{"formula": "TiVZn4", "sg": "P4/mmm", "xc": "DFT (r2SCAN)", "electronic density of states near the Fermi level (within about 0.2 eV) [states/eV per atom]": 0.567, "direction-averaged ω_p [eV]": 4.831, "in-plane Drude plasma frequency [eV]": 5.251, "unscreened plasma frequency along c [eV]": 3.857, "bulk resistivity × MFP, directional mean [10⁻¹⁶ Ω m²]": 10.85, "(ρλ)_ab [10⁻¹⁶ Ω m²]": 9.095}
{"formula": "ordered Ta0.6Nb0.4", "sg": "#166", "xc": "DFT (PBEsol)", "electronic density of states near the Fermi level (within about 0.2 eV) [states/eV per atom]": 1.301, "G_VRH [GPa]": 61.45, "E_Hill [GPa]": 167.0, "elastic modulus C11 [GPa]": 276.1, "elastic modulus C12 [GPa]": 156.9, "elastic modulus C13 [GPa]": 156.7}
{"formula": "Pd2Zn3", "sg": "#166", "xc": "rMS-RPBEl", "electronic density of states near the Fermi level (within about 0.2 eV) [states/eV per atom]": 0.191}
{"formula": "GaMn", "sg": "#198", "xc": "optB86b-vdW", "electronic density of states near the Fermi level (within about 0.2 eV) [states/eV per atom]": 0.898, "spin polarization near E_F [%]": -31.36, "max. atomic spin moment m_s [Bohr magnetons]": 2.794}
{"formula": "La2PtRu3", "sg": "#166", "xc": "hybrid DFT (HSE06)", "electronic density of states near the Fermi level (within about 0.2 eV) [states/eV per atom]": 0.387}
{"formula": "Hf3S2SeTe3", "sg": "R3", "case": "-1% biaxial strain in the (0001) plane", "xc": "optB88-vdW", "electronic density of states near the Fermi level (within about 0.2 eV) [states/eV per atom]": 0.176}
{"formula": "PPt5Sn", "sg": "#123", "xc": "DFT (LDA)", "electronic density of states near the Fermi level (within about 0.2 eV) [states/eV per atom]": 0.354}
{"formula": "CrIr3Mn3V", "sg": "#187", "case": "+2% uniaxial strain along [11-20]", "xc": "HISS", "remark": "doubtful: the cells may differ in a second way, such as a distortion that only some of them made, so their differences needn't come from the stated change", "electronic density of states near the Fermi level (within about 0.2 eV) [states/eV per atom]": 0.383, "E(ε) − E(0) [meV per atom]": -42.78, "σ (uniaxial, tension positive) [GPa]": -1.988}
{"formula": "SrAlPt2Ga4", "sg": "Amm2", "case": "on the lattice of SrMgPt2Ga4", "xc": "TPSS", "electronic density of states near the Fermi level (within about 0.2 eV) [states/eV per atom]": 0.376}
{"formula": "CoFeSiW", "sg": "#216", "xc": "r2SCAN+rVV10", "electronic density of states near the Fermi level (within about 0.2 eV) [states/eV per atom]": 0.448, "average band velocity magnitude at E_F [10⁵ m/s]": 4.283, "spin polarization near E_F [%]": 77.59, "max. atomic spin moment m_s [Bohr magnetons]": 1.475}
{"formula": "C3W2Zr2", "sg": "#166", "xc": "vdW-DF-cx", "electronic density of states near the Fermi level (within about 0.2 eV) [states/eV per atom]": 0.370}
{"formula": "ordered Sr0.25Ca0.75Ge", "sg": "#8", "case": "-2% uniaxial strain along [100]", "xc": "hybrid DFT (HSE06)", "electronic density of states near the Fermi level (within about 0.2 eV) [states/eV per atom]": 0.320, "E(ε) − E(0) [meV per atom]": 2.294, "σ (uniaxial, tension positive) [GPa]": -1.481}
{"formula": "Pt2AgAu5", "sg": "I4/mmm", "xc": "hybrid DFT (HSE06)", "electronic density of states near the Fermi level (within about 0.2 eV) [states/eV per atom]": 0.273}
{"formula": "Sc3SbSe2", "sg": "Immm", "case": "at 0.5 GPa", "xc": "DFT (r2SCAN)", "electronic density of states near the Fermi level (within about 0.2 eV) [states/eV per atom]": 0.526}
{"formula": "HgPSb", "sg": "#8", "case": "-0.8% uniaxial strain along [010]", "xc": "r2SCAN+D3(BJ)", "electronic density of states near the Fermi level (within about 0.2 eV) [states/eV per atom]": 0.062, "E(ε) − E(0) [meV per atom]": 0.287, "σ (uniaxial, tension positive) [GPa]": -0.464}
{"formula": "AsNiSb", "sg": "#31", "xc": "DFT (r2SCAN)", "electronic density of states near the Fermi level (within about 0.2 eV) [states/eV per atom]": 0.406}